HfTiSi2 (space group Pmn21), (100) surface plane, 3.7 Å thin film | PW91 | E_vac − EF 4.17 eV
Ag3Zn3Ga2 (space group Amm2) | DFT-PBEsol | DOS near EF (about ±0.4 eV) 0.266 states/eV per atom